{"compound": "B2AsSb", "space_group": "P-4m2", "system": "-2.25% uniaxial strain along [001], other dimensions held", "method": "PBEsol", "calculated band gap [eV]": 0.59}
{"compound": "trigonal Mg2 S3 Se1 Zn2", "space_group": "#156", "system": "under uniaxial strain of +2% in the [11-20] direction", "method": "HSE12s", "calculated band gap [eV]": 3.00}
{"compound": "trigonal Mg3 Mn3 Se4 Te2", "space_group": "#156", "system": "ε_biax = +2% in the (0001) plane", "method": "r²SCAN", "remark": "not the ground state", "calculated band gap [eV]": 0.96}
{"compound": "rhombohedral C5 Ge3 Ti2", "space_group": "#160", "system": "keeping the Ti2Si3C5 lattice", "method": "PBEsol", "calculated band gap [eV]": 0.71}